Te on Si's site near the interface of pseudomorphic Si0.75Ge0.25 on Si(001), 2.1 Å into the Si0.75Ge0.25 from interface 1, at a site bonded to 4 Si; hybrid DFT (HSE06) (remark: one site in one model; includes a wider rearrangement of the stack; this method missed its lab check); vertical charge transition level above the Si0.75Ge0.25 VBM (charge 0 → +1): 0.73 eV; Franck-Condon shift in the final state of the 0 → +1 charge transition: 0.01 eV; 1D configuration coordinate offset ΔQ, charge states +1/0: 0.3 amu^½ Å